DFT results

Calculations on lacunar spinel Nb4GaS8 with GFN1-xTB (tight binding) yield a density of states within about 0.4 eV of the Fermi energy of 0.870 states/eV per atom. Calculations on a Ga substitutional on B in Mo2FeB2 (space group #127) (1/12 substitution) with BEEF-vdW yield a density of states within about 0.4 eV of the Fermi energy of 0.573 states/eV per atom, a spin polarisation of the electronic states near the Fermi level of -16.71 %, a net magnetic moment of the simulation cell (spin only) of 11.69 μ_B and a maximum spin magnetic moment on a single atom of 1.862 μ_B. With PBEsol, we obtain for a neutral Ge vacancy in Cr4InGeC2 (space group P-6m2) (32-atom cell) a density of states within about 0.4 eV of the Fermi energy of 0.949 states/eV per atom, a spin polarisation of the electronic states near the Fermi level of 2.48 %, a net magnetic moment of the simulation cell (spin only) of 0.761 μ_B and a maximum spin magnetic moment on a single atom of 0.489 μ_B. Calculations on a Pt substitutional on Ni in Ni2Zn3Ge (space group #227) (1/8 substitution) with PBEsol yield a density of states within about 0.4 eV of the Fermi energy of 0.328 states/eV per atom. Calculations on TiNb2Ge (space group #63) with HSE12s yield a density of states within about 0.4 eV of the Fermi energy of 0.569 states/eV per atom and an enthalpy of mixing ΔH_mix from the Cmcm end members Ti3Ge and Nb3Ge of 62.15 meV per atom. Calculations on a neutral Ni vacancy (12-fold site) in SrNi6P2 (space group P4/mmm) (36-atom cell) with PBEsol yield a density of states within about 0.4 eV of the Fermi energy of 1.052 states/eV per atom, a spin polarisation of the electronic states near the Fermi level of -8.41 % and a maximum spin magnetic moment on a single atom of 0.401 μ_B. Calculations on In7Sn2 (space group #162) with LDA yield a density of states within about 0.4 eV of the Fermi energy of 0.494 states/eV per atom. With r²SCAN+rVV10, we obtain for an Al substitutional on Ga (next to 4 Co and 4 Fe) in FeCo3Ga4 (space group #123) (doped with 6.25% aluminum) (remark: doubtful) a density of states within about 0.4 eV of the Fermi energy of 0.470 states/eV per atom, a spin polarisation of the electronic states near the Fermi level of -14.79 %, a net magnetic moment of the simulation cell (spin only) of 12.09 μ_B and a maximum spin magnetic moment on a single atom of 2.612 μ_B. Calculations on a neutral Si vacancy in CeNi2Si2 (space group I4/mmm) (25-atom cell) with r2SCAN (remark: doubtful) yield a density of states within about 0.4 eV of the Fermi energy of 1.524 states/eV per atom. Calculations on a Sb substitutional on Ni in V3Ni (space group #223) (doped with 12.5% antimony) with TASK yield a density of states within about 0.4 eV of the Fermi energy of 1.151 states/eV per atom. With r²SCAN+D3(BJ)-ATM, we obtain for Bi substituting for V (site 2 of 2) in Mo2V2S3Se5 (space group Pm) (1 in 4) a density of states within about 0.4 eV of the Fermi energy of 0.366 states/eV per atom, a spin polarisation of the electronic states near the Fermi level of -5.88 % and a maximum spin magnetic moment on a single atom of 1.082 μ_B. Calculations on a Na substitutional on Sn in Ti3Sn (space group #221) (1/8 substitution) with PBEsol yield a density of states within about 0.4 eV of the Fermi energy of 1.363 states/eV per atom. With HSE06, we obtain for a neutral Au vacancy in La2Rh2Au (space group #65) (25 atoms per supercell) a density of states within about 0.4 eV of the Fermi energy of 0.465 states/eV per atom. Calculations on neutral Si on the Ir site in IrCo3Si2 (space group #26) (24 atoms per supercell) with r²SCAN+rVV10 yield a density of states within about 0.4 eV of the Fermi energy of 0.512 states/eV per atom, a spin polarisation of the electronic states near the Fermi level of -25.02 %, a net magnetic moment of the simulation cell (spin only) of 7.7 μ_B and a maximum spin magnetic moment on a single atom of 1.331 μ_B. Calculations on a neutral Sc vacancy (next to 7 Ag, 1 Cu and 6 Sc) in Sc6Ag5Cu (space group Immm) (24-atom cell) with HSE12s yield a density of states within about 0.4 eV of the Fermi energy of 0.661 states/eV per atom. With r2SCAN, we obtain for an Al substitutional on Sn (next to 1 Ag and 5 Sb) in AgSn5Sb4 (space group #69) (1/15 substitution) a density of states within about 0.4 eV of the Fermi energy of 0.454 states/eV per atom. Calculations on neutral Sc on the Sr site in Sr2ScRuO6 (space group #12) (30 atoms per supercell) with PBEsol (remark: not the ground state) yield a density of states within about 0.4 eV of the Fermi energy of 0.253 states/eV per atom, a spin polarisation of the electronic states near the Fermi level of -58.66 %, a net magnetic moment of the simulation cell (spin only) of 8 μ_B and a maximum spin magnetic moment on a single atom of 1.466 μ_B. With HSE06, we obtain for LaCr2P2 (space group #139) a density of states within about 0.4 eV of the Fermi energy of 0.438 states/eV per atom, a spin polarisation of the electronic states near the Fermi level of -30.17 % and a maximum spin magnetic moment on a single atom of 2.796 μ_B. Calculations on a neutral Sn vacancy (site 5 of 5) in Sn5Si2Ge7 (space group R3m) (42-atom cell) with r²SCAN+SOC (remark: doubtful: a label or description may not fit the structure that was computed) yield a density of states within about 0.4 eV of the Fermi energy of 0.185 states/eV per atom. With r²SCAN+rVV10, we obtain for a neutral native Ni interstitial in BaIrNiAs2 (space group #119) (25 atoms per supercell) a density of states within about 0.4 eV of the Fermi energy of 0.537 states/eV per atom. Calculations on a Lu substitutional on Cd in rocksalt CdO (doped with 6.25% lutetium) with LDA yield a density of states within about 0.4 eV of the Fermi energy of 0.041 states/eV per atom. Calculations on neutral Ru on the Ga site (11-fold site) in HfRuGa5 (space group #123) (28 atoms per supercell) with PBEsol yield a density of states within about 0.4 eV of the Fermi energy of 0.439 states/eV per atom. With HISS, we obtain for a N substitutional on C (site 2 of 6) in Ti2Ta2AlC3 (space group #156) (doped with 4.17% nitrogen) a density of states within about 0.4 eV of the Fermi energy of 0.213 states/eV per atom. Calculations on a C substitutional on N (next to 3 Hf and 3 Nb) in HfNbN2 (space group #187) (1/24 substitution) with PBEsol yield a density of states within about 0.4 eV of the Fermi energy of 0.295 states/eV per atom.